Computed values

SrV2O5 in Pmmn | r2SCAN meta-GGA | formation energy -2.91 eV per atom
Pt11In5 in P2/m | r2SCAN meta-GGA | formation energy -0.48 eV per atom
monoclinic NiCu₂SiO₅ in C2/m | r2SCAN meta-GGA | formation energy -1.56 eV per atom
tetragonal CdAg₂GeSe₄ in I4̄ | r2SCAN meta-GGA | formation energy -0.37 eV per atom
rhombohedral Ba₃As₂O₈ in R3̄m | HSE06 hybrid DFT | formation energy -2.38 eV per atom [expt.: formation enthalpy -3421 kJ/mol (298 K)]
monoclinic intermetallic Hf₃Cu₂Ga₄ in Cm | r2SCAN meta-GGA | formation energy -0.46 eV per atom
Na2SnF6 in P42/mnm | r2SCAN meta-GGA | formation energy -2.94 eV per atom
hexagonal Ti₂GeN in P6₃/mmc | r2SCAN meta-GGA | formation energy -1.28 eV per atom